Simulation summary

| crystal | case | functional | remark | change in enthalpy on reaction, ΔH, at 298 K [eV] |
|---|---|---|---|---|
| reaction Rh(acac)(cod)(g) + 11 NH3(g) → Rh(s) + 11 HCN(g) + 2 CO(g) + 41/2 H2(g) | acac: acetylacetonate, cod: 1,5-cyclooctadiene | ωB97M-V with measured sublimation enthalpies | this method missed its lab check | 22.14 |